Simulation summary

With HSE06 hybrid DFT, we obtain for the (11-20) surface plane of Sr3CaMnO6 (R-3c, #167) (terminated by 2 Sr, with 2 O beneath, from the bulk band edges) an E_vac − E_CBM of 0.4 eV.
With r2SCAN meta-GGA, we obtain for the (111) surface plane of La7GdO12 (I2_12_12_1, #24) (terminated by 3 O, with 3 O and 3 O beneath, from the bulk band edges) an E_vac − E_CBM of 1.4 eV.
Calculations on the (010) surface plane of CsN3O4 (Pca2_1, #29) (Cs-terminated, with O, O and N beneath, from the bulk band edges) with r2SCAN meta-GGA yield an E_vac − E_CBM of 2.8 eV.
Calculations on the (0001) surface plane of Sc6WO12 (R-3, #148) (terminated by 3 O, with 3 O and 3 Sc beneath, from the bulk band edges) with HSE06 hybrid DFT yield an E_vac − E_CBM of 3.1 eV.
With r2SCAN+rVV10, we obtain for the (100) surface plane of YAgSn2Se4 (P2/m, #10) (terminated by half a layer of YSn, with 2 Se beneath, from the bulk band edges) an E_vac − E_CBM of 3.5 eV.
Calculations on the (210) surface plane of LiSbF4 (P2_13, #198) (terminated by F (out of SbF2), with Sb, F, SbF (out of SbF2) and Li beneath, from the bulk band edges) with HSE06 hybrid DFT yield an E_vac − E_CBM of 1.6 eV.
Calculations on the (221) surface plane of Cu2O (Pn-3m, #224) (terminated by half a layer of Cu, with O beneath, from the bulk band edges) with r2SCAN meta-GGA yield an E_vac − E_CBM of 4.1 eV. When Cu2O (cuprite, Pn-3m) is measured, the electron affinity is 3.3 eV (approximate).
With r2SCAN+rVV10, we obtain for the (010) surface plane of Cd3Te2Se (Cc, #9) (Cd2TeSe-terminated, with Cd2TeSe beneath, from the bulk band edges) an E_vac − E_CBM of 4.6 eV.